Computed values

Si(100)-(2×1), with one H on each dimer atom, carrying the product of Si-H* + Ru(dmpd)2 → Si-Ru(dmpd)* + Hdmpd (with further changes of bonds), reaction RuH(dmpd)* + H2 → RuH2* + Hdmpd, 1.18 nm² supercell, gas pressure 10 Pa by transition-state theory on optB88-vdW//r2SCAN+rVV10 (remark: not checked against measurements; a higher saddle may lie on the way; includes a rearrangement of the surface; other bonds change too; the precursor's own reaction is doubtful) => Arrhenius activation energy of the surface reaction starting from the adsorbed state at 250 °C 0.97 eV, log10 of the rate constant from the adsorbed state in s⁻¹ at 250 °C 5.5, base-10 logarithm of the per-site forward rate in s⁻¹ at 250 °C, assuming no reverse reaction -4.7
clean (110) surface of molybdenum, reaction Si(NCO)4 → Si(NCO)3* + NCO* at a full inhibitor layer of butanethiol (bound by BuSH → C4H9S* + ½ H2; 5.9 per nm²), less one molecule per cell,, 1.54 nm² supercell, gas pressure 10 Pa by transition-state theory on r2SCAN+rVV10 (remark: not checked against measurements; from a constrained structure, not a true saddle; the inhibitors move aside, over an unknown barrier; the product can fall back, so it assumes a further step that takes 1 s; the top may be a constrained point on the way into the layer; with estimated vibrations) => lg(r_net / s⁻¹) per site, competing pathways excluded, T = 150 °C -11.8, lg(r_net / s⁻¹) per site, competing pathways excluded, T = 250 °C -9.9, lg(r_net / s⁻¹) per site, competing pathways excluded, T = 350 °C -9.4
clean (10-10) surface of ruthenium, reaction MoO2Cl2 → MoO2Cl* + Cl* at a full inhibitor layer of aniline (bound by aniline → C6H6N* + ½ H2; 3.3 per nm²), 0.92 nm² surface unit cell by optB88-vdW//r2SCAN+rVV10 (remark: not checked against measurements; an unconfirmed saddle; its electronic state is in doubt; r2SCAN+rVV10's magnetism here may be an artefact; the inhibitors move aside, over an unknown barrier) => transition-state energy relative to the separated reactants -0.29 eV, activation barrier from the adsorbed state 1.09 eV
amorphous HfO2 with 6.7 OH per nm², carrying the product of Ru(tmm)(CO)3 → Ru(tmm)(CO)2* + CO, H2 adsorbed, 1.19 nm² surface unit cell by transition-state theory on rev-vdW-DF2//r2SCAN+rVV10 (remark: not checked against measurements; one patch of a glass that a learned potential made) => Arrhenius activation energy for molecular desorption (250 °C) 0.03 eV, log10 of the molecular desorption rate constant in s⁻¹ at 150 °C 12.7, log10 of the molecular desorption rate constant in s⁻¹ at 250 °C 12.8, log10 of the molecular desorption rate constant in s⁻¹ at 350 °C 12.8, log10 of the molecular desorption rate constant in s⁻¹ at 450 °C 12.8
bare Cu(111), reaction HfCl4 → HfCl3* + Cl* at a full inhibitor layer of butylamine (bound by BuNH2 → C4H10N* + ½ H2; 6.1 per nm²), 1.48 nm² cell, gas at 10 Pa by transition-state theory on rev-vdW-DF2//r2SCAN+rVV10 (remark: not checked against measurements; a product has no bond to the surface, and might desorb; an inhibitor lifts off the surface, over an unknown barrier; from a constrained structure, not a true saddle; includes a rearrangement of the surface; the inhibitors move aside, over an unknown barrier; the top may be a constrained point on the way into the layer; with estimated vibrations) => log10 of the backward rate constant (s⁻¹) at 250 °C -4.4
clean (111) surface of rhodium, reaction RuO4 → RuO3* + O*, 0.99 nm² supercell, gas pressure 10 Pa by transition-state theory on optB88-vdW//r2SCAN+rVV10 (remark: r2SCAN+rVV10 missed its lab check on sticking probabilities; a bond of the adsorbed molecule is much longer than in the gas; a higher saddle may lie on the way; a lower path may exist; its electronic state is in doubt; r2SCAN+rVV10's magnetism here may be an artefact) => lg(r_net / s⁻¹) per site, competing pathways excluded, T = 150 °C 4.3, lg(r_net / s⁻¹) per site, competing pathways excluded, T = 250 °C 4.3, lg(r_net / s⁻¹) per site, competing pathways excluded, T = 350 °C 4.2, lg(r_net / s⁻¹) per site, competing pathways excluded, T = 450 °C 4.2
amorphous SiO2 with 4.1×10¹⁴ OH/cm², reaction C8H11O2Si* + H2O → C8H12O3Si + H* at a full inhibitor layer of trimethoxy(phenyl)silane (bound by SiPh(OMe)3 + H* → SiC8H11O2* + CH4O; 2.1 per nm²), 1.45 nm² surface unit cell by rev-vdW-DF2//r2SCAN+rVV10 (remark: r2SCAN+rVV10 missed its lab check on layers' densities and losses; one patch of a glass that a learned potential made; the slab has a lower form) => reaction energy to the adsorbed products, relative to the separated reactants -0.10 eV, ΔEr for non-interacting reactants going to non-interacting products 0.72 eV, E_des of the gaseous product 0.82 eV
clean NiAl(110), reaction Hf(OtBu)4 → Hf(OtBu)3* + OtBu* (Hf(OtBu)4 = tetrakis(tert-butoxo)hafnium), 0.92 nm² surface unit cell by optB88-vdW//r2SCAN+rVV10 (remark: r2SCAN+rVV10 missed its lab check on barriers; crowded by its periodic images; the saddle may be that of another motion) => activation barrier from the adsorbed state 1.24 eV, transition-state energy relative to the separated reactants -0.86 eV
clean TiN(100), reaction Ru(cymene)(chd) → Ru(chd)* + cymene* (Ru(cymene)(chd) = (1,3-cyclohexadiene)(p-cymene)ruthenium) at a full inhibitor layer of butanethiol (bound by BuSH → C4H9S* + ½ H2; 5.6 per nm²), 1.78 nm² supercell, gas pressure 10 Pa by transition-state theory on optB88-vdW//r2SCAN+rVV10 (remark: not checked against measurements; a structure isn't fully relaxed; a surface atom is drawn up, over an unknown barrier; from a constrained structure, not a true saddle; its electronic state is in doubt; the final products' energy is unknown; the reference layer relaxed to a lower form; the top may be a constrained point on the way into the layer; with estimated vibrations) => lg(r_net / s⁻¹) per site, competing pathways excluded, T = 150 °C -96.8, lg(r_net / s⁻¹) per site, competing pathways excluded, T = 250 °C -78.8, lg(r_net / s⁻¹) per site, competing pathways excluded, T = 350 °C -66.5
Cu2O(100) with 5.6 bridging OH per nm² (a model of copper's native oxide), carrying the product of Mo(cht)(CO)3 → Mo(cht)(CO)2* + CO, H2 adsorbed, 1.43 nm² surface unit cell by r2SCAN+rVV10 (remark: the reference surface relaxed to a lower form) => μ_cell(after adsorption) − μ_cell(before adsorption), positive for the positive end outward 0.00 e Å, shift in the adsorption energy due to zero-point vibrations 0.05 eV, molar entropy of adsorption (harmonic) at 250 °C and 1 bar -69 J/(mol K)
model native oxide of Mo (amorphous MoO3, 4.1 OH per nm²) bearing O-MoO2Br* from O-H* + MoO2Br2 → O-MoO2Br* + HBr, reaction MoO2Br* + H2 → MoHOBr(OH)*, 1.46 nm² surface unit cell by rev-vdW-DF2//r2SCAN+rVV10 (remark: not checked against measurements; from a constrained structure, not a true saddle; one patch of a glass that a learned potential made; the precursor's own reaction is doubtful; the reference surface relaxed to a lower form) => transition-state energy relative to the separated reactants 1.79 eV
Si0.5Ge0.5(100)(2×1) at 1 ML Cl coverage (one Cl on each dimer atom), (tert-butyl)phosphine adsorbed, 1.22 nm² surface unit cell by rev-vdW-DF2//r2SCAN+rVV10 (remark: not checked against measurements; a lower, reacted state exists; one random arrangement of the alloy) => adsorption energy for molecular (undissociated) adsorption, negative if favorable -0.31 eV
clean (110) surface of tungsten, reaction [C4H9S]* + Zr(NMe2)4 → NMe2* + [C4H9S]Zr(NMe2)3 (Zr(NMe2)4 = tetrakis(dimethylamido)zirconium) at a full inhibitor layer of butanethiol (bound by BuSH → C4H9S* + ½ H2; 6.1 per nm²), less one molecule per cell,, 1.48 nm² surface unit cell by optB88-vdW//r2SCAN+rVV10 (remark: not checked against measurements; from a constrained structure, not a true saddle; the reference layer relaxed to a lower form) => transition-state energy relative to the separated reactants 4.67 eV, activation barrier from the adsorbed state 5.57 eV
(0001) face of beta-Si3N4 carrying 6.0 silicon-hydrogen bonds and 6.0 NH groups per square nanometre, reaction Si-H* + MoCl5 → Si-MoCl4* + HCl, 1.50 nm² supercell, gas pressure 10 Pa by transition-state theory on r2SCAN+rVV10 (remark: this method missed its lab check on sticking probabilities; an approximate top, which may be no true saddle; includes a rearrangement of the surface; the adsorbed molecule has a nearly broken bond) => lg(r_net / s⁻¹) per site, competing pathways excluded, T = 150 °C -7.3, lg(r_net / s⁻¹) per site, competing pathways excluded, T = 250 °C -6.0, lg(r_net / s⁻¹) per site, competing pathways excluded, T = 350 °C -5.1, lg(r_net / s⁻¹) per site, competing pathways excluded, T = 450 °C -4.4
hydroxylated wurtzite ZnO(0001), with 5.6 bridging OH per nm², reaction O-H* + HfCl4 → O-HfCl3* + HCl at a full inhibitor layer of (dimethylamino)trimethylsilane (bound by SiMe3(NMe2) + H* → SiC3H9* + C2H7N; 2.8 per nm²), 1.44 nm² cell, gas at 10 Pa by transition-state theory on HSE06-D3(BJ)//r2SCAN+rVV10 (remark: not checked against measurements; a surface atom is drawn up, over an unknown barrier; from a constrained structure, not a true saddle; other bonds change too; the polar slab has an unscreened field; the top may be a constrained point on the way into the layer; with estimated vibrations) => log10 of the rate constant from the adsorbed state in s⁻¹ at 250 °C 6.6
clean (111) surface of platinum, H2O adsorbed on a full inhibitor layer of butanethiol (bound by BuSH → C4H9S* + ½ H2; 5.4 per nm²), 1.67 nm² surface unit cell by RPBE//r2SCAN+rVV10 (remark: r2SCAN+rVV10 missed its lab check on layers' densities and losses; the reference surface relaxed to a lower form) => adsorption energy for molecular (undissociated) adsorption, negative if favorable 0.61 eV
amorphous Al2O3 with 7.2×10¹⁴ OH/cm², reaction MoCl5 → MoCl4* + Cl* at a full inhibitor layer of octylphosphonic acid (bound by OctPO3H2 → OctPO3H2*; 4.5 per nm²), less one molecule per cell,, 1.11 nm² surface unit cell by rev-vdW-DF2//r2SCAN+rVV10 (remark: not checked against measurements; an unconfirmed saddle; one patch of a glass that a learned potential made; the reference layer relaxed to a lower form; the slab has a lower form) => transition-state energy relative to the separated reactants 1.04 eV, activation barrier from the adsorbed state 1.96 eV, shift of the transition-state energy by the inhibitor, inhibited less uninhibited surface, each at its best site 2.45 eV
amorphous WO3 with 4.1 OH per nm² (a model of tungsten's native oxide), carrying the product of O-H* + Ru(EtCp)(NC4H4) → O-Ru(EtCp)* + pyrrole, H2 adsorbed, 1.46 nm² surface unit cell by HSE06-D3(BJ)//r2SCAN+rVV10 (remark: not checked against measurements; includes a rearrangement of the surface; one patch of a glass that a learned potential made; the reference surface relaxed to a lower form) => adsorption energy for molecular (undissociated) adsorption, negative if favorable -0.61 eV